Relaxed structures from a DFT study of an ordered alloy with Sc on 1 of 16 W sites in W (Im-3m); neutral W15Sc cell of symmetry Pm-3m, in tension along [100]

They can include metastable forms, forms that only their symmetry keeps from distorting, and reference structures, such as a clean host or a free molecule. Many lattices were held, and may come from another functional.

The crystal with its guest (W15Sc), relaxed in r2SCAN with the lattice free:
{"group": "Pm-3m", "cell": {"a": 6.351}, "sites": [["Sc", "1a", 0, 0, 0], ["W", "1b", 0.5, 0.5, 0.5], ["W", "3c", 0, 0.5, 0.5], ["W", "3d", 0, 0, 0.5], ["W", "8g", 0.2525, 0.2525, 0.2525]]}

The crystal with its guest (W15Sc), relaxed in r2SCAN with its tensile strain held at 1% and its other strains free:
{"group": "P4/mmm", "cell": {"a": 6.333, "c": 6.414}, "sites": [["Sc", "1a", 0, 0, 0], ["W", "1b", 0, 0, 0.5], ["W", "1c", 0.5, 0.5, 0], ["W", "1d", 0.5, 0.5, 0.5], ["W", "2e", 0, 0.5, 0.5], ["W", "2f", 0, 0.5, 0], ["W", "8r", 0.2525, 0.2525, 0.2527]]}

The crystal with its guest (W15Sc), relaxed in r2SCAN with its tensile strain held at 2.5% and its other strains free:
{"group": "P4/mmm", "cell": {"a": 6.308, "c": 6.51}, "sites": [["Sc", "1a", 0, 0, 0], ["W", "1b", 0, 0, 0.5], ["W", "1c", 0.5, 0.5, 0], ["W", "1d", 0.5, 0.5, 0.5], ["W", "2e", 0, 0.5, 0.5], ["W", "2f", 0, 0.5, 0], ["W", "8r", 0.2525, 0.2525, 0.253]]}

The crystal with its guest (W15Sc), relaxed in r2SCAN with its tensile strain held at 5% and its other strains free:
{"group": "P4/mmm", "cell": {"a": 6.268, "c": 6.668}, "sites": [["Sc", "1a", 0, 0, 0], ["W", "1b", 0, 0, 0.5], ["W", "1c", 0.5, 0.5, 0], ["W", "1d", 0.5, 0.5, 0.5], ["W", "2e", 0, 0.5, 0.5], ["W", "2f", 0, 0.5, 0], ["W", "8r", 0.2524, 0.2524, 0.2537]]}

The crystal with its guest (W15Sc), relaxed in r2SCAN with its tensile strain held at 7.5% and its other strains free:
{"group": "P4/mmm", "cell": {"a": 6.225, "c": 6.827}, "sites": [["Sc", "1a", 0, 0, 0], ["W", "1b", 0, 0, 0.5], ["W", "1c", 0.5, 0.5, 0], ["W", "1d", 0.5, 0.5, 0.5], ["W", "2e", 0, 0.5, 0.5], ["W", "2f", 0, 0.5, 0], ["W", "8r", 0.2523, 0.2523, 0.2545]]}

The crystal with its guest (W15Sc), relaxed in r2SCAN with its tensile strain held at 10% and its other strains free:
{"group": "P4/mmm", "cell": {"a": 6.179, "c": 6.986}, "sites": [["Sc", "1a", 0, 0, 0], ["W", "1b", 0, 0, 0.5], ["W", "1c", 0.5, 0.5, 0], ["W", "1d", 0.5, 0.5, 0.5], ["W", "2e", 0, 0.5, 0.5], ["W", "2f", 0, 0.5, 0], ["W", "8r", 0.2522, 0.2522, 0.2555]]}

The crystal with its guest (W15Sc), relaxed in r2SCAN with its tensile strain held at 12.5% and its other strains free:
{"group": "P4/mmm", "cell": {"a": 6.134, "c": 7.145}, "sites": [["Sc", "1a", 0, 0, 0], ["W", "1b", 0, 0, 0.5], ["W", "1c", 0.5, 0.5, 0], ["W", "1d", 0.5, 0.5, 0.5], ["W", "2e", 0, 0.5, 0.5], ["W", "2f", 0, 0.5, 0], ["W", "8r", 0.2522, 0.2522, 0.2564]]}

The crystal with its guest (W15Sc), relaxed in r2SCAN with its tensile strain held at 17.5% and its other strains free:
{"group": "P4/mmm", "cell": {"a": 6.032, "c": 7.462}, "sites": [["Sc", "1a", 0, 0, 0], ["W", "1b", 0, 0, 0.5], ["W", "1c", 0.5, 0.5, 0], ["W", "1d", 0.5, 0.5, 0.5], ["W", "2e", 0, 0.5, 0.5], ["W", "2f", 0, 0.5, 0], ["W", "8r", 0.2521, 0.2521, 0.2598]]}

The crystal with its guest (W15Sc), relaxed in r2SCAN with its tensile strain held at 20% and its other strains free:
{"group": "P4/mmm", "cell": {"a": 5.977, "c": 7.621}, "sites": [["Sc", "1a", 0, 0, 0], ["W", "1b", 0, 0, 0.5], ["W", "1c", 0.5, 0.5, 0], ["W", "1d", 0.5, 0.5, 0.5], ["W", "2e", 0, 0.5, 0.5], ["W", "2f", 0, 0.5, 0], ["W", "8r", 0.2521, 0.2521, 0.2626]]}

The crystal with its guest (W15Sc), relaxed in r2SCAN with its tensile strain held at 15% and its other strains free:
{"group": "P4/mmm", "cell": {"a": 6.085, "c": 7.303}, "sites": [["Sc", "1a", 0, 0, 0], ["W", "1b", 0, 0, 0.5], ["W", "1c", 0.5, 0.5, 0], ["W", "1d", 0.5, 0.5, 0.5], ["W", "2e", 0, 0.5, 0.5], ["W", "2f", 0, 0.5, 0], ["W", "8r", 0.2521, 0.2521, 0.258]]}

The crystal with its guest (W15Sc), relaxed in PBEsol with the lattice free:
{"group": "Pm-3m", "cell": {"a": 6.322}, "sites": [["Sc", "1a", 0, 0, 0], ["W", "1b", 0.5, 0.5, 0.5], ["W", "3c", 0, 0.5, 0.5], ["W", "3d", 0, 0, 0.5], ["W", "8g", 0.2521, 0.2521, 0.2521]]}

The crystal with its guest (W15Sc), relaxed in PBEsol with its tensile strain held at 1% and its other strains free:
{"group": "P4/mmm", "cell": {"a": 6.304, "c": 6.385}, "sites": [["Sc", "1a", 0, 0, 0], ["W", "1b", 0, 0, 0.5], ["W", "1c", 0.5, 0.5, 0], ["W", "1d", 0.5, 0.5, 0.5], ["W", "2e", 0, 0.5, 0.5], ["W", "2f", 0, 0.5, 0], ["W", "8r", 0.2521, 0.2521, 0.2523]]}

The crystal with its guest (W15Sc), relaxed in PBEsol with its tensile strain held at 2.5% and its other strains free:
{"group": "P4/mmm", "cell": {"a": 6.279, "c": 6.48}, "sites": [["Sc", "1a", 0, 0, 0], ["W", "1b", 0, 0, 0.5], ["W", "1c", 0.5, 0.5, 0], ["W", "1d", 0.5, 0.5, 0.5], ["W", "2e", 0, 0.5, 0.5], ["W", "2f", 0, 0.5, 0], ["W", "8r", 0.2521, 0.2521, 0.2526]]}

The crystal with its guest (W15Sc), relaxed in PBEsol with its tensile strain held at 5% and its other strains free:
{"group": "P4/mmm", "cell": {"a": 6.237, "c": 6.638}, "sites": [["Sc", "1a", 0, 0, 0], ["W", "1b", 0, 0, 0.5], ["W", "1c", 0.5, 0.5, 0], ["W", "1d", 0.5, 0.5, 0.5], ["W", "2e", 0, 0.5, 0.5], ["W", "2f", 0, 0.5, 0], ["W", "8r", 0.2521, 0.2521, 0.2532]]}

The crystal with its guest (W15Sc), relaxed in PBEsol with its tensile strain held at 7.5% and its other strains free:
{"group": "P4/mmm", "cell": {"a": 6.193, "c": 6.796}, "sites": [["Sc", "1a", 0, 0, 0], ["W", "1b", 0, 0, 0.5], ["W", "1c", 0.5, 0.5, 0], ["W", "1d", 0.5, 0.5, 0.5], ["W", "2e", 0, 0.5, 0.5], ["W", "2f", 0, 0.5, 0], ["W", "8r", 0.252, 0.252, 0.2539]]}

The crystal with its guest (W15Sc), relaxed in PBEsol with its tensile strain held at 10% and its other strains free:
{"group": "P4/mmm", "cell": {"a": 6.147, "c": 6.954}, "sites": [["Sc", "1a", 0, 0, 0], ["W", "1b", 0, 0, 0.5], ["W", "1c", 0.5, 0.5, 0], ["W", "1d", 0.5, 0.5, 0.5], ["W", "2e", 0, 0.5, 0.5], ["W", "2f", 0, 0.5, 0], ["W", "8r", 0.2519, 0.2519, 0.255]]}

The crystal with its guest (W15Sc), relaxed in PBEsol with its tensile strain held at 12.5% and its other strains free:
{"group": "P4/mmm", "cell": {"a": 6.098, "c": 7.112}, "sites": [["Sc", "1a", 0, 0, 0], ["W", "1b", 0, 0, 0.5], ["W", "1c", 0.5, 0.5, 0], ["W", "1d", 0.5, 0.5, 0.5], ["W", "2e", 0, 0.5, 0.5], ["W", "2f", 0, 0.5, 0], ["W", "8r", 0.2518, 0.2518, 0.2561]]}

The crystal with its guest (W15Sc), relaxed in PBEsol with its tensile strain held at 17.5% and its other strains free:
{"group": "P4/mmm", "cell": {"a": 5.993, "c": 7.428}, "sites": [["Sc", "1a", 0, 0, 0], ["W", "1b", 0, 0, 0.5], ["W", "1c", 0.5, 0.5, 0], ["W", "1d", 0.5, 0.5, 0.5], ["W", "2e", 0, 0.5, 0.5], ["W", "2f", 0, 0.5, 0], ["W", "8r", 0.2519, 0.2519, 0.2596]]}

The crystal with its guest (W15Sc), relaxed in PBEsol with its tensile strain held at 15% and its other strains free:
{"group": "P4/mmm", "cell": {"a": 6.048, "c": 7.27}, "sites": [["Sc", "1a", 0, 0, 0], ["W", "1b", 0, 0, 0.5], ["W", "1c", 0.5, 0.5, 0], ["W", "1d", 0.5, 0.5, 0.5], ["W", "2e", 0, 0.5, 0.5], ["W", "2f", 0, 0.5, 0], ["W", "8r", 0.2519, 0.2519, 0.2576]]}

The crystal with its guest (W15Sc), relaxed in RPBE with the lattice free:
{"group": "Pm-3m", "cell": {"a": 6.41}, "sites": [["Sc", "1a", 0, 0, 0], ["W", "1b", 0.5, 0.5, 0.5], ["W", "3c", 0, 0.5, 0.5], ["W", "3d", 0, 0, 0.5], ["W", "8g", 0.2525, 0.2525, 0.2525]]}

The crystal with its guest (W15Sc), relaxed in RPBE with its tensile strain held at 1% and its other strains free:
{"group": "P4/mmm", "cell": {"a": 6.392, "c": 6.474}, "sites": [["Sc", "1a", 0, 0, 0], ["W", "1b", 0, 0, 0.5], ["W", "1c", 0.5, 0.5, 0], ["W", "1d", 0.5, 0.5, 0.5], ["W", "2e", 0, 0.5, 0.5], ["W", "2f", 0, 0.5, 0], ["W", "8r", 0.2524, 0.2524, 0.2527]]}

The crystal with its guest (W15Sc), relaxed in RPBE with its tensile strain held at 2.5% and its other strains free:
{"group": "P4/mmm", "cell": {"a": 6.367, "c": 6.57}, "sites": [["Sc", "1a", 0, 0, 0], ["W", "1b", 0, 0, 0.5], ["W", "1c", 0.5, 0.5, 0], ["W", "1d", 0.5, 0.5, 0.5], ["W", "2e", 0, 0.5, 0.5], ["W", "2f", 0, 0.5, 0], ["W", "8r", 0.2524, 0.2524, 0.253]]}

The crystal with its guest (W15Sc), relaxed in RPBE with its tensile strain held at 5% and its other strains free:
{"group": "P4/mmm", "cell": {"a": 6.325, "c": 6.731}, "sites": [["Sc", "1a", 0, 0, 0], ["W", "1b", 0, 0, 0.5], ["W", "1c", 0.5, 0.5, 0], ["W", "1d", 0.5, 0.5, 0.5], ["W", "2e", 0, 0.5, 0.5], ["W", "2f", 0, 0.5, 0], ["W", "8r", 0.2524, 0.2524, 0.2536]]}

The crystal with its guest (W15Sc), relaxed in RPBE with its tensile strain held at 7.5% and its other strains free:
{"group": "P4/mmm", "cell": {"a": 6.281, "c": 6.891}, "sites": [["Sc", "1a", 0, 0, 0], ["W", "1b", 0, 0, 0.5], ["W", "1c", 0.5, 0.5, 0], ["W", "1d", 0.5, 0.5, 0.5], ["W", "2e", 0, 0.5, 0.5], ["W", "2f", 0, 0.5, 0], ["W", "8r", 0.2523, 0.2523, 0.2545]]}

The crystal with its guest (W15Sc), relaxed in RPBE with its tensile strain held at 10% and its other strains free:
{"group": "P4/mmm", "cell": {"a": 6.234, "c": 7.051}, "sites": [["Sc", "1a", 0, 0, 0], ["W", "1b", 0, 0, 0.5], ["W", "1c", 0.5, 0.5, 0], ["W", "1d", 0.5, 0.5, 0.5], ["W", "2e", 0, 0.5, 0.5], ["W", "2f", 0, 0.5, 0], ["W", "8r", 0.2521, 0.2521, 0.2555]]}

The crystal with its guest (W15Sc), relaxed in RPBE with its tensile strain held at 12.5% and its other strains free:
{"group": "P4/mmm", "cell": {"a": 6.186, "c": 7.211}, "sites": [["Sc", "1a", 0, 0, 0], ["W", "1b", 0, 0, 0.5], ["W", "1c", 0.5, 0.5, 0], ["W", "1d", 0.5, 0.5, 0.5], ["W", "2e", 0, 0.5, 0.5], ["W", "2f", 0, 0.5, 0], ["W", "8r", 0.2521, 0.2521, 0.2565]]}

The crystal with its guest (W15Sc), relaxed in RPBE with its tensile strain held at 17.5% and its other strains free:
{"group": "P4/mmm", "cell": {"a": 6.079, "c": 7.532}, "sites": [["Sc", "1a", 0, 0, 0], ["W", "1b", 0, 0, 0.5], ["W", "1c", 0.5, 0.5, 0], ["W", "1d", 0.5, 0.5, 0.5], ["W", "2e", 0, 0.5, 0.5], ["W", "2f", 0, 0.5, 0], ["W", "8r", 0.2521, 0.2521, 0.2604]]}

The crystal with its guest (W15Sc), relaxed in RPBE with its tensile strain held at 15% and its other strains free:
{"group": "P4/mmm", "cell": {"a": 6.134, "c": 7.372}, "sites": [["Sc", "1a", 0, 0, 0], ["W", "1b", 0, 0, 0.5], ["W", "1c", 0.5, 0.5, 0], ["W", "1d", 0.5, 0.5, 0.5], ["W", "2e", 0, 0.5, 0.5], ["W", "2f", 0, 0.5, 0], ["W", "8r", 0.2521, 0.2521, 0.2583]]}
